Calculated properties

B20 PdAl by DFT (r2SCAN) -> volume 14.4 Å³/atom
AlBiO4 [Cmmm], neutral Al-on-Bi antisite, 24-atom cell, from the pure elements by hybrid DFT (HSE06) (remark: doubtful: it includes the strain energy of another functional's geometry) -> E_form -2.89 eV
Ca₂RuZn₆(0001) [No. 164], 11.6 Å thick film by HISS -> work function 3.70 eV
AuIn₄Sb [No. 166] by DFT-PBEsol -> lowest zone-center optical phonon frequency (negative if imaginary) 26.43 cm-1
Ca₄AlSn₃ [No. 140] by DFT-PBEsol -> lowest zone-center optical phonon frequency (negative if imaginary) 68.44 cm-1
Ca4S3 [R-3m] by DFT-PBEsol -> B0 46 GPa
ZrTi₂Fe₃ [No. 123], neutral V_Fe center (next to 6 Fe, 4 Ti and 4 Zr), simulation box of 54 atoms by DFT (r2SCAN) (remark: doubtful: the result may have an error that comes from the set-up or the analysis) -> average outward relaxation of the first-neighbor shell around the defect -0.023 Å
PbClI [No. 156], atomically thin sheet, 2 monolayers by rev-vdW-DF2 -> calculated Eg 2.64 eV
CaAg2TeSe4 [Imma], (110) surface, 5.7 Å film by r²SCAN+rVV10 -> electron affinity (EA) 4.28 eV
SiCO₄ [No. 1] by B3PW91 -> calculated Eg 8.80 eV
AgZn₄(110) [No. 87], 4.3 Å thick film by DFT (r2SCAN) (remark: doubtful) -> D(E) averaged from about 0.2 eV below to about 0.2 eV above EF 0.380 states/eV per atom
V2CuGa [P21/m], (010) surface, 9.4 Å film by vdW-DF2 (remark: doubtful: it includes the strain energy of another functional's geometry) -> surface energy 1.41 J/m²
NpNi2Si2 [I4/mmm], Pb substituting for Si, 1 in 16 by DFT (LDA) (remark: doubtful: it includes the strain energy of another functional's geometry) -> ΔE_sub 2.59 eV
KYO₂(112̄0) [No. 194], 6.9 Å thick film by N12-SX -> ionization potential 3.81 eV
SrSn2Te3 [P-3m1] by DFT-PBEsol -> heat of formation -0.73 eV per atom
CdZnTe2 [P3m1], neutral Zn interstitial, 36-atom cell by hybrid DFT (HSE06) -> maximum host-atom displacement 0.086 Å
Ti₃InN [No. 166], Bi_Ti center, 1 of 21 replaced by DFT (r2SCAN) -> ΔE_sub 4.01 eV
FrLiHgSe₂ [No. 119] by DFT (r2SCAN) -> calculated Eg 1.17 eV
Y₃Rh₂In [No. 123] by hybrid DFT (HSE06) -> calculated Eg 0.00 eV
Nb₃WMn₈ [No. 156], neutral Mn_Nb center (next to 12 Mn, 3 Nb and 1 W), simulation box of 36 atoms by DFT (r2SCAN) (remark: doubtful) -> D(E) averaged from about 0.4 eV below to about 0.4 eV above EF 1.001 states/eV per atom, spin polarization near EF -1.41 %, net spin magnetic moment per cell 19.42 Bohr magnetons, maximum site-projected spin moment 3.481 Bohr magnetons
Ag6Zn6Sn [C2/m], Cu substituting for Ag (site 3 of 3), 1 in 12 by hybrid DFT (HSE06) -> D(E) averaged from about 0.4 eV below to about 0.4 eV above EF 0.227 states/eV per atom
LiBa3SrBi3O12 [R-3m] by DFT (r2SCAN) -> heat of formation -2.02 eV per atom
CoIr₃Sb₄P₄ [No. 1] by DFT-PBEsol -> heat of formation -0.55 eV per atom
Sn₂Ge₃ [No. 80], neutral Ge_Sn center, simulation box of 30 atoms by vdW-DF3-opt1 -> D(E) averaged from about 0.4 eV below to about 0.4 eV above EF 0.073 states/eV per atom
Ga₂Te₅(101) [No. 87], 20.6 Å thick film by DFT (LDA) -> electron affinity (EA) 4.46 eV
AuSn₃Sb(001) [No. 14], 11.9 Å thick film by PBEsol+D3(BJ) (remark: doubtful: it includes the strain energy of another functional's geometry) -> surface energy 0.69 J/m²
BaPtGa(001) [No. 198], 10.2 Å thick film by DFT-PBEsol -> D(E) averaged from about 0.2 eV below to about 0.2 eV above EF 0.499 states/eV per atom
TaNbO₅ [No. 10], S_O center (site 4 of 6), 1 of 20 replaced by evGW0@PBEsol -> calculated largest gap near EF 3.092 eV, calculated energy gap between occupied and unoccupied states 3.092 eV
Ti₂TaMo₂ [No. 166] by HISS+SOC -> D(E) averaged from about 0.2 eV below to about 0.2 eV above EF 0.672 states/eV per atom
Sc5TiAs6 [C2/m] by DFT (LDA) -> D(E) averaged from about 0.4 eV below to about 0.4 eV above EF 0.321 states/eV per atom
Ni₃Fe(0001) [No. 194], 8.0 Å thick film by hybrid DFT (HSE06) (remark: doubtful: the run may have ended in a false, metastable or unconverged electronic or spin state) -> D(E) averaged from about 0.2 eV below to about 0.2 eV above EF 0.204 states/eV per atom, spin polarization near EF 39.93 %
AgAlSiTeSe₃ [No. 1] by MACE-MPA-0 (machine-learned potential) -> polycrystalline shear modulus in the Voigt-Reuss-Hill approximation 16.41 GPa, VRH-averaged elastic modulus E 42.19 GPa, frequency of the highest optical mode at Γ in the computed cell 367.6 cm-1, excess enthalpy over a mechanical mixture of I4̄ AgAlSiTe₄ and I4̄ AgAlSiSe₄ 7.226 meV atom⁻¹, νH 0.286, longitudinal sound speed in the polycrystalline material 3.444 km s⁻¹